Simulation summary

1. wolframite-type TaGaO<sub>4</sub> (P2/c): GGA-PBEsol static relative permittivity 22